{"compound": "tetragonal Cs2PbClF3", "space_group": "I4mm, #107", "method": "HSE", "theoretical E_g [eV]": 4.50}
{"compound": "V4AlC3 MAX phase", "space_group": "P63/mmc, #194", "method": "r²SCAN", "atomic volume [Å³ per atom]": 10.4}
{"compound": "hexagonal Ga3Nb3Si2O13", "space_group": "P-62m, #189", "method": "r2SCAN with independent particles and HSE06's gap, at 589 nm", "Δn at 589 nm (for hν < direct E_g)": 0.215, "n at 589 nm (for ħω < direct E_g)": 2.44}
{"compound": "cubic V14RuAs", "space_group": "Pm-3m, #221", "method": "r²SCAN", "net magnetic moment μ [μ_B/atom]": 0.00}